At the GGA-PBE level, the Mg_{In} defect in zinc-blende indium mononitride (substitution level 1/16) shows a calculated HOMO-LUMO energy gap ΔEHL of 0.000 eV.
At the GGA-PBE level, the Si_{As} defect (site 4 of 4) in In4PAs3 in Cm (doped with 16.7% silicon) shows a calculated HOMO-LUMO energy gap ΔEHL of 0.000 eV.
At the vdW-DF-C09 level, the V_{N}^× defect in Al3NPAs in Imm2 (30-atom host supercell) (remark: doubtful: the moment doesn't fit the electron count, so bands are partly filled on this k-mesh) shows a calculated HOMO-LUMO energy gap ΔEHL of 0.000 eV.
According to LDA, a neutral Te-on-Sn antisite in SnBiSbTe4 in C2/m (42-atom cell) has a calculated HOMO-LUMO energy gap ΔEHL of 0.000 eV.
At the r²SCAN+rVV10 level, the Sb_{Sn} defect (next to 3 Si and 1 Sn) in Sn2Ge3Si3 in P1 (substitution level 1/8) shows a calculated HOMO-LUMO energy gap ΔEHL of 0.000 eV.
According to LDA, the Ta_{W} defect in WMoO6 in Pc (substitution level 1/4) has a calculated HOMO-LUMO energy gap ΔEHL of 0.000 eV.
According to B3LYP, the Al_{Si} defect in Mg2GeSiO6 in R3 (substitution level 1/4) has a calculated HOMO-LUMO energy gap ΔEHL of 0.000 eV, a net magnetic moment of the simulation cell (spin only) of 1 μ_B and a maximum site-projected spin moment of 0.082 μ_B.
At the B3LYP level, the La_{Hf} defect in Na2ZnHfO4 in C2/m (doped with 16.7% lanthanum) shows a calculated HOMO-LUMO energy gap ΔEHL of 0.000 eV.
At the HSE level, a neutral Sb-on-As antisite in In4P2AsSb in Pm (32-atom cell) shows a calculated HOMO-LUMO energy gap ΔEHL of 0.174 eV.
According to LDA, In substituting for Cd (site 1 of 2) in MgCd2ZnO4 in P3m1 (1 in 8) has a calculated HOMO-LUMO energy gap ΔEHL of 0.000 eV.
At the GGA-PBE level, the P_{C} defect (next to 3 Si and 1 Sn) in SnSiC2 in P63mc (substitution level 1/16) shows a calculated HOMO-LUMO energy gap ΔEHL of 0.000 eV.
According to vdW-DF-cx, the Sb_{Ge} defect (site 1 of 4) in Ge4SSe3 in Pm (doped with 25% antimony) has a calculated HOMO-LUMO energy gap ΔEHL of 0.000 eV.
At the r²SCAN+rVV10 level, the V_{Si}^× defect (site 3 of 6) in Ge2Si3 in Imm2 (30-atom host supercell) shows a calculated HOMO-LUMO energy gap ΔEHL of 0.000 eV.
At the r²SCAN+D3(BJ) level, the Se_{N} defect (site 3 of 5) in Ga6N5P in Cm (substitution level 1/10) shows a calculated HOMO-LUMO energy gap ΔEHL of 0.000 eV.
According to HSE, the P_{As} defect (5-fold site) in tantalum diarsenide in C2/m (doped with 8.33% phosphorus) has a calculated HOMO-LUMO energy gap ΔEHL of 0.133 eV.
At the HSE level, the In_{Sn} defect (site 2 of 4) in SnGe in P3m1 (6.25% In doping, +1% biaxial strain in the (0001) plane) shows a calculated HOMO-LUMO energy gap ΔEHL of 0.000 eV.
According to HSE06@PBE, a neutral Ga-on-Al antisite (site 2 of 4) in GaAl2P2As in P1 (24-atom cell) has a calculated HOMO-LUMO energy gap ΔEHL of 2.229 eV.
At the HSE level, the Pb_{Sn} defect (next to 3 Ge and 1 Si) in Si2GeSn in Pm (biaxial ε∥ = +1.5% in (010) ∥ {11-20}_hex of the parent lattice, 25% Pb-doped) (remark: doubtful: the step to a band edge, which was taken from another method's bands, may not hold here) shows a calculated HOMO-LUMO energy gap ΔEHL of 0.000 eV.
At the GGA-PBE level, a neutral Sb-on-Bi antisite (site 3 of 3) in a sheet of Bi3SbTe6 (20-atom cell) shows a calculated HOMO-LUMO energy gap ΔEHL of 0.747 eV.
According to PBE0, the Ta_{Sn} defect (site 2 of 4) in Sn4S5Se3 in P3m1 (doped with 25% tantalum) (remark: doubtful: the step to a band edge, which was taken from another method's bands, may not hold here) has a calculated HOMO-LUMO energy gap ΔEHL of 0.000 eV.
According to GGA-PBE, the P_{O} defect in zirconium(IV) oxide in P42/nmc (doped with 25% phosphorus) has a calculated HOMO-LUMO energy gap ΔEHL of 0.000 eV.
At the r²SCAN level, Sn4GeC3 in P-43m shows a calculated HOMO-LUMO energy gap ΔEHL of 0.000 eV.
At the PBE+D3(BJ) level, Ga5BAs6 in P3m1 shows a calculated HOMO-LUMO energy gap ΔEHL of 0.000 eV.
At the GGA-PBEsol level, the Cr_{V}^× defect in MgVCrO4 in Imma (28-atom host supercell) shows a calculated HOMO-LUMO energy gap ΔEHL of 0.000 eV.